Simulation summary

crystal & symmetry & method & electron effective mass [m_0] \\
\hline
rhombohedral Cd4CrPaO8 & R3m & r2SCAN+U & 0.45 \\
monoclinic C6H5Ag2BrO5S & P21/c & r2SCAN+rVV10 & 9.00 \\
tetragonal CdMnIn4S8 & P-4 & r2SCAN+rVV10 & 0.26 \\
orthorhombic AcBO3 & Pnma & r²SCAN & 0.48 \\
rhombohedral InBS2 & R-3m & r²SCAN & 0.83 \\
monoclinic CoCr2Se3S & Cm & r²SCAN & 7.00 \\
orthorhombic BaLaCuTeS2 & Cmcm & r2SCAN+rVV10 & 0.73 \\
Na2C6O6S2Cl4·2H2O & P21/c & r2SCAN+rVV10 & 6.70 \\
monoclinic CsRbGeSe2S & C2/m & r2SCAN+rVV10 & 1.40 \\
Bi3O4F & R-3m & r²SCAN & 0.53 \\
orthorhombic Rb2Co3Se4 & Fmmm & r2SCAN+rVV10 & 1.80 \\
PuPoO4 & I41/amd & r²SCAN & 36.00 \\
orthorhombic PdF2 & Pbca & r²SCAN & 4.50 \\
orthorhombic Rb(H2)(SeH) & Pmc21 & r2SCAN+rVV10 & 1.20 \\
orthorhombic Ba2YCr3O7 & Pmmm & r2SCAN+U & 1.50 \\
orthorhombic NaBiCdO4 & Imma & r²SCAN & 0.42 \\
orthorhombic CaPdO3 & Cmcm & r²SCAN & 1.30 \\
tetragonal AgIn2SbTe2 & I-4m2 & r2SCAN+rVV10 & 0.04 \\
LuScS2Cl2 & Pmm2 & r2SCAN+rVV10 & 1.60 \\
tetragonal Ba2MnSi2O7Cl & P4bm & r2SCAN+U & 2.70 \\
C8H40N4O16P4 & P21/c & r2SCAN+rVV10 & 0.98 \\
monoclinic Mn3Cr3Sn2O16 & Cm & r2SCAN+U & 14.00 \\
monoclinic ScIBr2 & C2/m & r2SCAN+rVV10 & 1.80 \\
trigonal Rb3Cd2ZnF9 & P-3m1 & r²SCAN & 0.46 \\